DFT results

* TmZnSn2 (P4/nmm): HSE12s net magnetization 0.27 μ_B/atom
* FeCo2B (Pnma), (010) surface, 13.0 Å film: HSE net magnetization 1.54 μ_B/atom
* CrGa$_{2}$Sb$_{2}$ (010) (Ibam, orthorhombic), 17.5 Å film: r²SCAN net magnetization 0.41 μ_B/atom
* Zr$_{5}$Fe$_{4}$Co (110) (P4/mmm, tetragonal), 4.4 Å film: r²SCAN net magnetization 0.48 μ_B/atom
* KH2NiPO5 (Pmn21): HISS net magnetization 0.20 μ_B/atom
* UHg$_{2}$ (11$\bar{2}$0) (P6/mmm, hexagonal), 12.7 Å film: GGA-PBEsol net magnetization 1.05 μ_B/atom
* YScCr$_{2}$O$_{8}$ (I$\bar{4}$m2, tetragonal): DFT-LDA net magnetization 0.16 μ_B/atom
* BaMnRhP₂(100) slab (I4̄m2), t_film = 5.9 Å: GGA-PBEsol net magnetization 0.42 μ_B/atom